Within r2SCAN, CuPtTeO6 (space group C2/c, no. 15) is found to have a mean atomic volume of 11.3 Å³/atom.